Computed values

Calculations on the (100) surface of Ba4Ga8Ge15 in I-42m with r2SCAN meta-GGA yield a surface energy of 0.94 J/m². With r2SCAN meta-GGA, we obtain for a (01-12) slab of rhombohedral Al3RhO6 in #146 a surface energy of 1.84 J/m². Calculations on the (10-11) surface of Ga2Nb5N4 in P-6m2 with r2SCAN meta-GGA yield a surface energy of 2.08 J/m². Calculations on a (22-1) slab of monoclinic Mn3Ga7 in #12 with r2SCAN meta-GGA yield a surface energy of 0.83 J/m². With r2SCAN meta-GGA, we obtain for a (212) slab of tetragonal TiZnGa2 in #123 a surface energy of 1.41 J/m². With r2SCAN meta-GGA, we obtain for the (10-10) surface of Ag3Zn in P63/mmc a surface energy of 0.93 J/m². Calculations on a (10-10) slab of trigonal IrPt3Sb4 in #164 with r2SCAN meta-GGA yield a surface energy of 0.69 J/m². Calculations on the (100) surface of YVO4 in I41/amd with r2SCAN meta-GGA yield a surface energy of 0.64 J/m². Calculations on a (10-10) slab of trigonal PbInGe4N7 in #159 with r2SCAN meta-GGA yield a surface energy of 1.66 J/m². Calculations on a (211) slab of B2 FeCo with r²SCAN+rVV10 yield a surface energy of 3.25 J/m². Calculations on the (111) surface of Ti4Ru3Pt in Pmmm with r2SCAN meta-GGA yield a surface energy of 2.28 J/m². Calculations on a (10-12) slab of hexagonal AuReN2 in #194 with r2SCAN meta-GGA yield a surface energy of 2.06 J/m².